Simulation summary

1. H₄MgCdO₄, nanosheet, both in-plane lattice constants changed by +4%: DFT (r2SCAN) mean electron effective mass 0.52 electron masses
2. rhombohedral BaTiO3 in R3m: DFT-PBEsol (remark: doubtful) mean electron effective mass 1.01 electron masses [experimental value: BaTiO3 (phase not stated): electron mass 10 m_e (smallest effective mass, slightly oxygen-deficient)]
3. Ag₆AsPS₆ in R3, uniaxially strained by +1.2% along [0001]: DFT-PBEsol mean electron effective mass 0.45 electron masses
4. TiSi₂O₆ in C222, at 12 GPa: DFT-PBEsol (remark: doubtful) mean electron effective mass 3.66 electron masses
5. SrPbZr₂O₆ in Pmm2: r2SCAN+rVV10 (remark: doubtful) mean electron effective mass 1.16 electron masses
6. BaFe₂TiO₆ in R3: DFT-PBE (remark: doubtful) mean electron effective mass 3.97 electron masses
7. geikielite (MgTiO₃) in R-3, at 2.5 GPa: DFT (r2SCAN) (remark: doubtful) mean electron effective mass 3.76 electron masses
8. Zn₂As₂O₇ in C2/m: DFT-PBEsol mean electron effective mass 0.26 electron masses
9. GeTiO₃ in I4/m, at 0.5 GPa: DFT-PBE mean electron effective mass 0.84 electron masses
10. Si₂GeO₆ in C2, under biaxial strain of +2.4% in the (001) plane: DFT-PBEsol mean electron effective mass 0.53 electron masses
11. H₂CdTiO₄ in Pm: DFT (LDA) mean electron effective mass 1.49 electron masses
12. InGaS₂ in P-6m2, uniaxially strained by -2.25% along [1-100]: PBE+D3(BJ) mean electron effective mass 0.17 electron masses
13. Ba₂HfZrO₆ in P4/mmm, constrained to the Pb₂HfZrO₆ lattice: DFT-PBEsol mean electron effective mass 0.47 electron masses
14. HfTiS₄ in P2₁/m: SCAN mean electron effective mass 0.51 electron masses
15. MgCd₂SnO₄ in Amm2, uniaxially strained by +1% along [010]: optB86b-vdW mean electron effective mass 0.36 electron masses
16. GeF₂ in P2₁2₁2₁, under biaxial strain of -3% in the (100) plane: rev-vdW-DF2 mean electron effective mass 0.98 electron masses
17. HfSiO₄ in C2, at 4 GPa: r2SCAN+rVV10 mean electron effective mass 0.74 electron masses
18. ZnSO₄ in F-43m: DFT (LDA) mean electron effective mass 0.51 electron masses
19. InGaO3 in Cm, -0.8% uniaxial strain along [001]: DFT-PBE mean electron effective mass 0.19 electron masses
20. SnSi₆C₇ in R3m, under biaxial strain of +2% in the (11-20) plane: DFT-PBE mean electron effective mass 0.43 electron masses
21. NaCl-type RbBr, under biaxial strain of +3% in the (110) plane: DFT (r2SCAN) mean electron effective mass 0.39 electron masses
22. monoclinic WO3 in P21/c, +1.6% biaxial strain in the (001) plane: DFT-PBE mean electron effective mass 0.70 electron masses [experimental value: unstrained WO3 (P21/c): electron mass 0.9 m_e (298 K, approximate value)]
23. PbSnZr₂O₆ in P4/mmm: revPBE (remark: doubtful) mean electron effective mass 0.28 electron masses
24. B₃P₂As in I-4m2, uniaxially strained by -1% along [100]: DFT (LDA) (remark: doubtful) mean electron effective mass 0.33 electron masses